{"compound": "Li1 Pt7", "space_group": "No. 225", "system": "with the lattice vectors of Pt₇Cu", "method": "PBEsol", "bulk modulus K [GPa]": 248}
{"compound": "B2 Be3 O6", "space_group": "No. 136", "system": "ε = -3% along [100], all other strain components zero", "method": "PBEsol", "strain energy [meV atom⁻¹]": 6.890, "uniaxial stress (+ tensile, − compressive) [GPa]": -10.39}